Task: estimate the DFT-r2SCAN result for orthorhombic Ti6TaZn5 [Immm].
Answer: volume per atom 16 Å³/atom

Q: What does DFT-r2SCAN give for orthorhombic Ti3CoIr2 [Cmmm]?
A: The volume per atom is 14 Å³/atom.

Task: estimate the DFT-r2SCAN result for Cr3NiB3 [Cmcm].
Answer: volume per atom 9 Å³/atom

Q: What does DFT-r2SCAN give for Li2TcF6 [P-31m]?
A: The volume per atom is 10 Å³/atom.

Task: estimate the DFT-r2SCAN result for monoclinic Sc8OsAg2 [C2/m].
Answer: volume per atom 22 Å³/atom

Task: estimate the DFT-r2SCAN result for Sr3Pd3Si2 [Pnma].
Answer: volume per atom 23 Å³/atom

Task: estimate the DFT-r2SCAN result for tetragonal Cu8Ga [I4/mmm].
Answer: volume per atom 12 Å³/atom

Task: estimate the r²SCAN+rVV10 result for C10H9AgF3N3O3S [P-1].
Answer: volume per atom 11 Å³/atom

Task: estimate the DFT-r2SCAN result for YSb5O12 [R-3m].
Answer: volume per atom 14 Å³/atom

Task: estimate the r²SCAN+rVV10 result for monoclinic Mg4NCl5 [C2/m].
Answer: volume per atom 18 Å³/atom

Task: estimate the DFT-r2SCAN result for Sr2Ir2ZnGa [Ibam].
Answer: volume per atom 22 Å³/atom

Q: What does r²SCAN+U give for tetragonal InMoOF2 [P4/mmm]?
A: The volume per atom is 15 Å³/atom.

Q: What does r²SCAN+rVV10 give for Rb2KScI6 [Fm-3m]?
A: The volume per atom is 46 Å³/atom.

Q: What does DFT-r2SCAN give for BaCu3Zn2 [Cmcm]?
A: The volume per atom is 18 Å³/atom.

Task: estimate the r²SCAN+U result for triclinic Ba2Co(AsO4)2 [P-1].
Answer: volume per atom 16 Å³/atom

Task: estimate the r²SCAN+rVV10 result for cubic Fr2TlSbBr6 [Fm-3m].
Answer: volume per atom 40 Å³/atom